* adsorbed layer of atomic oxygen on the Al/Ru-terminated RuAl(110) surface, 5.3 O atoms per nm²: rev-vdW-DF2 (remark: this method missed its lab check on pure metals) average adsorption energy per O atom relative to H2O(g) − H2(g), negative if exothermic -0.84 eV